A neutral vacant Ta site (Va_Ta) in HfZrTa₄ (#216) (24-site supercell, all Δμ = 0 relative to the elemental phases) was studied in BEEF-vdW (remark: doubtful: it includes the strain energy of another functional's geometry), where its formation energy equals 1.06 eV.